Calculated properties

A C atom (bonded to H, 2 C and Hf; one of 8 alike) of intact adsorbed Hf(MeCp)2Me(OMe) on hydroxyl-covered monoclinic ZrO₂(1̄11) with a bridging OH density of 4.5 × 10¹⁴ cm⁻² (adsorbate coverage of 0.75 per nm²) was studied in HSE06 ΔSCF on r2SCAN+rVV10 geometries (remark: not checked against measurements), where its core-level C 1s binding-energy shift (relative to C bonded to H, 2 C and Hf in gaseous Hf(MeCp)2Me(OMe), a mean over 8 such atoms) equals -0.67 eV. A C atom (in a molecule with no bond to the surface; bonded to 3 C) of intact adsorbed benzaldehyde on hydroxylated α-Al₂O₃(0001) (15.3 bridging OH/nm²) (adsorbate coverage of 0.73 per nm²) was studied in PBEsol ΔSCF on r2SCAN+rVV10 geometries (remark: not checked against measurements; less sure, as electrons probably drifted into a level that the hole pulls down), where its core-level C 1s binding-energy shift (relative to C bonded to 3 C in gaseous benzaldehyde) equals -1.12 eV. A C atom (bonded to 2 H and 2 F) of intact adsorbed CH2F2 on bare TiN(100) (coverage 0.86 per nm²) was studied in RPBE ΔSCF on r2SCAN+rVV10 geometries (remark: not checked against measurements; the hole is probably overscreened in this small cell), where its work-function-corrected C 1s BE shift (adsorbate-free surface Φ added) relative to C coordinated by 2 H and 2 F in gas-phase CH₂F₂ equals -2.94 eV. A C atom (bonded to 2 H, N and C; C-N 1.46 Å, C-C 1.52 Å; one of 7 alike) of intact adsorbed Hf(NEt2)4 on amorphous SiO2 with 4.1 F per nm² (coverage 0.69 per nm²) was studied in HSE06 ΔSCF on r2SCAN+rVV10 geometries (remark: not checked against measurements; one small patch, and a learned potential made the glass; the surface is metastable, as it has a lower form), where its core-level C 1s binding-energy shift (relative to C bonded to 2 H, N and C in gaseous Hf(NEt2)4, a mean over 8 such atoms) equals 0.47 eV. A C atom (bonded to 2 H, N and C) of intact adsorbed (3-aminopropyl)triethoxysilane on 1 ML H(fcc)/Ru(0001) (adsorbate coverage of 0.63 per nm²) was studied in RPBE ΔSCF on r2SCAN+rVV10 geometries (remark: not checked against measurements; at best metastable, as a reacted form is lower), where its core-level C 1s binding-energy shift (relative to C bonded to 2 H, N and C in gaseous APTES, after adding the adsorbate-free surface's work function) equals -0.46 eV. A C atom (in CO; bonded to O, and to 3 Mo of the surface) of the adsorbed product of the step CCTBA → CO* + C11H10Co2O5* (CCTBA dissociates at its Co-C bond) on bare Mo(110) (coverage 0.89 per nm²) was studied in RPBE ΔSCF on r2SCAN+rVV10 geometries (remark: not checked against measurements; the product may have lower forms), where its core-level C 1s binding-energy shift (relative to C bonded to O and Co in gaseous CCTBA, a mean over 6 such atoms, after adding the adsorbate-free surface's work function) equals -3.92 eV. Within r2SCAN ΔSCF, Al on Si's site next to Si on C's site in 4H-SiC (P63mc) (4H polytype, charge +1, on the Si site with 4 C at 1.88 to 1.89 Å and the C site with 4 Si at 1.89 Å, atom: C with 3 Si at 1.86 to 1.92 Å and 1 Al at 1.92 Å, 1.9 Å from the defect) (remark: such values missed their lab check) is found to have a carbon 1s core-electron binding energy minus its value at the same site in the defect-free lattice of 0.05 eV, a C 1s XPS chemical shift vs. the mean of all carbon sites in the defect-free crystal of 0.03 eV, an initial-state C 1s binding-energy shift with respect to the corresponding site in the pristine crystal of 0.40 eV and a ΔE_B(C 1s) due to final-state effects (vs. the same site in the pristine host) of -0.35 eV. A C atom (bonded to O and N) of gaseous isocyanic acid (HNCO) (single molecule in vacuum) was studied in CCSD(T) with a fixed core hole on r2SCAN+rVV10 geometries, where its C 1s XPS peak shift in binding energy, referenced to C with 4 bonded H neighbours in CH₄ vapour equals 5.10 eV. A C atom (bonded to 3 H and C; one of 3 alike) of intact adsorbed NEt3 on clean (110) surface of tungsten (adsorbate coverage of 0.88 per nm²) was studied in PBEsol ΔSCF on r2SCAN+rVV10 geometries (remark: not checked against measurements; the hole is probably overscreened in this small cell; a charge-transfer final state, so the main line may lie higher), where its core-level C 1s binding-energy shift (relative to C bonded to 3 H and C in gaseous NEt3, after adding the adsorbate-free surface's work function) equals 0.12 eV. Within r2SCAN ΔSCF on r2SCAN+rVV10 geometries, a C atom (bonded to 3 H and C; one of 2 alike) of intact adsorbed acetylacetone (enol) on bare anatase TiO2(101) (coverage 0.86 per nm²) (remark: not checked against measurements) is found to have a C 1s BE shift relative to the free Hacac molecule (C bonded to 3 H and C), 2-atom average of -0.24 eV, an initial-state part of the C 1s shift (relative to C bonded to 3 H and C in gaseous Hacac, a mean over 2 such atoms) of 0.91 eV and a final-state (screening) part of the C 1s shift (relative to C bonded to 3 H and C in gaseous Hacac, a mean over 2 such atoms) of -1.15 eV. Within r2SCAN ΔSCF on r2SCAN+rVV10 geometries, a C atom (bonded to H and 2 C; one of 3 alike) of intact adsorbed pyridine on pristine InP(110) (adsorbate coverage of 0.68 per nm²) (remark: not checked against measurements; less sure, as electrons probably drifted into a level that the hole pulls down) is found to have a C 1s XPS binding-energy shift relative to C bonded to H and 2 C in pyridine vapour, averaged over 3 such atoms of -0.43 eV and a final-state (screening) part of the C 1s shift (relative to C bonded to H and 2 C in gaseous pyridine, a mean over 3 such atoms) of -1.67 eV. Within r2SCAN ΔSCF on r2SCAN+rVV10 geometries, a C atom (bonded to H and 2 O, and to O of the surface) of intact adsorbed HCOOH on hydroxylated wurtzite ZnO(0001), with 5.6 bridging OH per nm² (coverage 0.92 per nm²) (remark: not checked against measurements; the slab has an unscreened polarization field; at best metastable, as a reacted form is lower; a bond of the surface opens) is found to have a C 1s XPS peak shift on the binding-energy scale (zero at C bonded to H and 2 O in gas-phase HCOOH) of -3.37 eV, a C 1s CLS, initial-state component, relative to C bonded to H and 2 O in HCOOH(g) of -1.14 eV and a final-state effect on the C 1s BE shift, referenced to C bonded to H and 2 O in the gas-phase HCOOH molecule of -2.23 eV. Within RPBE ΔSCF on r2SCAN+rVV10 geometries, a C atom (bonded to O and 2 C, and to Ta of the surface; one of 2 alike) of intact adsorbed hexafluoroacetylacetone (enol) on clean (110) surface of tantalum (adsorbate coverage of 0.81 per nm²) (remark: not checked against measurements) is found to have a core-level C 1s binding-energy shift (relative to C bonded to O and 2 C in gaseous Hhfac, a mean over 2 such atoms, after adding the adsorbate-free surface's work function) of -3.56 eV. A C atom (bonded to 2 H and 2 C; one of 2 alike) of intact adsorbed BuSH on fluorinated monoclinic HfO2(-111), with 18.3 F per nm² (coverage 0.76 per nm²) was studied in r2SCAN ΔSCF on r2SCAN+rVV10 geometries (remark: not checked against measurements; the surface is metastable, as it has a lower form; a bond of the surface opens), where its core-level C 1s binding-energy shift (relative to C bonded to 2 H and 2 C in gaseous BuSH, the lower in binding energy of 2 such) equals -0.02 eV, its initial-state part of the C 1s shift (relative to C bonded to 2 H and 2 C in gaseous BuSH, the lower in binding energy of 2 such) equals 0.73 eV and its final-state (screening) part of the C 1s shift (relative to C bonded to 2 H and 2 C in gaseous BuSH, the lower in binding energy of 2 such) equals -0.75 eV. A C atom (bonded to 3 C) of intact adsorbed Pt(MeCp)Me3 on bare cubic TaN(100), distorted (coverage 0.65 per nm²) was studied in PBEsol ΔSCF on r2SCAN+rVV10 geometries (remark: not checked against measurements; the thin slab distorts; the surface is metastable, as it has a lower form; partly dissociated, with a bond stretched by over 18%; the slab is probably too thin, so it may be 0.4 eV off), where its core-level C 1s binding-energy shift (relative to C bonded to 3 C and Pt in gaseous Pt(MeCp)Me3, after adding the adsorbate-free surface's work function) equals -2.56 eV. Within HSE06 ΔSCF on r2SCAN+rVV10 geometries, a C atom (in C2H5; bonded to 2 H and C, and to Ge of the surface) of reacted GaEt3 (split into C4H10Ga (on Ge) and C2H5 (on Ge)) on bare Ge(100), with buckled dimers (p(2×2)) (coverage 0.78 per nm²) (remark: not checked against measurements; other products may be lower) is found to have a ΔBE(C 1s) relative to C bonded to 2 H, C and Ga in gaseous GaEt3 of -0.79 eV. Within RPBE ΔSCF on r2SCAN+rVV10 geometries, a C atom (bonded to H, C and Co, and to Si of the surface) of intact adsorbed dicobalt hexacarbonyl tert-butylacetylene on clean (010)-oriented NiSi surface (Pnma convention, b shorter than a and c) (adsorbate coverage of 0.44 per nm²) (remark: not checked against measurements; the thin slab distorts; the surface is metastable, as it has a lower form; partly dissociated, with a bond stretched by over 18%; a bond of the surface opens) is found to have a core-level C 1s binding-energy shift (relative to C bonded to H, C and 2 Co in gaseous CCTBA, after adding the adsorbate-free surface's work function) of -2.58 eV. Within HSE06 ΔSCF on r2SCAN+rVV10 geometries, a C atom (bonded to 2 H and 2 C) of intact adsorbed (3-dimethylaminopropyl)dimethylindium on InGaZnO₄ (amorphous, 6.9 surface OH per nm²) (adsorbate coverage of 0.86 per nm²) (remark: not checked against measurements; one small patch, and a learned potential made the glass; the surface is metastable, as it has a lower form; partly dissociated, with a bond stretched by over 18%; a bond of the surface opens) is found to have a core-level C 1s binding-energy shift (relative to C bonded to 2 H and 2 C in gaseous InMe2(dmp)) of -0.79 eV. Within HSE06 ΔSCF on r2SCAN+rVV10 geometries, a C atom (in a molecule with no bond to the surface; bonded to 3 H and C; one of 4 alike) of intact adsorbed Si(OEt)4 on β-Si3N4(0001) with 6.0 NH2 and 6.0 NH per nm² (coverage 0.67 per nm²) (remark: not checked against measurements) is found to have a C 1s CLS referenced to C bonded to 3 H and C in the free Si(OEt)4 molecule of -0.68 eV. A C atom (in C4H13N2OTi; bonded to 3 H and N; C-N 1.44 Å; one of 2 alike) of the adsorbed product of the step O-Ti(NMe2)3* + H2O → O-Ti(NMe2)2(OH)* + HNMe2 (earlier: Ti(NMe2)4 binds at O-H and loses NMe2 as HNMe2) on Ta₂O₅ (amorphous, 4.7 surface OH per nm²) (adsorbate coverage of 0.79 per nm²) was studied in PBEsol ΔSCF on r2SCAN+rVV10 geometries (remark: not checked against measurements; one small patch, and a learned potential made the glass; the surface is metastable, as it has a lower form; the product may have lower forms), where its carbon 1s core-level binding-energy shift relative to C bonded to 3 H and N in gaseous Ti[N(CH3)2]4, mean of 8 atoms of this kind equals -0.28 eV. A C atom (in C9H24HfN3; bonded to 3 H and N; C-N 1.45 Å) of the adsorbed product of the step O-H* + Hf(NEtMe)4 → O-Hf(NEtMe)3* + HNEtMe on bixbyite (Ia-3) In₂O₃ with a hydroxylated (111) face carrying bridging OH at an areal density of 3.4 nm⁻² (adsorbate coverage of 0.56 per nm²) was studied in HSE06 ΔSCF on r2SCAN+rVV10 geometries (remark: not checked against measurements; the product may have lower forms), where its C 1s binding-energy shift relative to gas-phase Hf(NEtMe)4 (C bonded to 3 H and N), averaged over 4 atoms of this kind equals -1.31 eV. The complex formed by substitutional Ga on the Hf site and substitutional C on the O site in HfZrO₄ (Pc, No. 7) (polar orthorhombic phase, Hf and Zr in alternate (001) planes, charge -3, on the O site with 2 Hf at 2.12 to 2.24 Å and 2 Zr at 2.15 to 2.26 Å, atom: C with 1 Ga at 1.94 Å, 2 Zr at 2.15 to 2.19 Å and 1 Hf at 2.18 Å, part of the defect) was studied in r2SCAN ΔSCF (remark: such values missed their lab check), where its C 1s core-level shift with respect to C_O in the -2 charge state equals 0.24 eV, its initial-state contribution to the C 1s core-level shift relative to substitutional C on the O site in charge state -2 equals 0.32 eV and its final-state screening term in ΔE_B(C 1s) relative to C_O(q = -2) equals -0.08 eV. Within HSE06 ΔSCF on r2SCAN+rVV10 geometries, a C atom (in C6H18N3Sn; bonded to 3 H and N; one of 6 alike) of reacted Sn(NMe2)4 (split into C6H18FN3Sn (with F from the slab, with no bond to the surface) and C2H6N (on Si)) on F-terminated Si(100)-(2×1) (one F per dimer atom) (adsorbate coverage of 0.85 per nm²) (remark: not checked against measurements; other products may be lower) is found to have a C 1s core-level shift relative to C bonded to 3 H and N in gas-phase Sn(NMe2)4 of 0.49 eV. The complex formed by a monovacancy and S at a substitutional site in cubic diamond (C) (charge -2, atom: C with 3 C at 1.51 to 1.52 Å and 1 S at 2.00 Å, 2.0 Å from the defect) was studied in PBEsol ΔSCF on r2SCAN geometries (remark: such values missed their lab check; one k-point can split like atoms by about 0.3 eV), where its C 1s XPS chemical shift relative to the defect-free host equals -3.33 eV.